First-principles data

Pt3In (I4/mmm) was studied in DFT (PBEsol), where its c13 equals 203.7 GPa, its c33 equals 273.5 GPa, its c44 equals 74.81 GPa, its Voigt-Reuss-Hill Poisson ratio ν_VRH equals 0.384, its speed of sound (longitudinal, polycrystalline) equals 4.054 km s⁻¹ and its transverse elastic wave velocity in the polycrystal equals 1.760 km s⁻¹.